| crystal | case | theory | remark | result |
|---|---|---|---|---|
| (100) face of bare copper | ordered monolayer of the phosphonic acid C18H39O3P (R-PO(OH)2 → RPO3H* + ½ H2, R = octadecyl), coverage 5.26 molecules nm⁻², 2 per surface cell | rev-vdW-DF2 | this kind of calculation missed its lab check; such changes were mostly too negative; a proton has passed between the heads, so the equation gives their average form | ΔΦ -0.88 eV |
| clean (001) surface of monoclinic HfO₂ | ordered monolayer of the phosphonic acid C11H25O4P (R-PO(OH)2 → RPO3H* + H*, R = 11-hydroxyundecyl, H* on a surface anion), coverage 2.53 molecules nm⁻², 2 per surface cell | optB88-vdW on rev-vdW-DF2 geometries | this kind of calculation missed its lab check; such changes were mostly too negative; protons moved, so the layer isn't quite the equation's product; includes a rearrangement of the surface | vacuum level shift ΔE_vac on coating, excluding band bending -1.47 eV |